First-principles data

HfMo2N2 in Immm by PBEsol -> DOS within ~0.2 eV of EF 0.469 states/eV per atom
Y2NiGe3 in P6/mmm by PBEsol -> DOS within ~0.4 eV of EF 0.393 states/eV per atom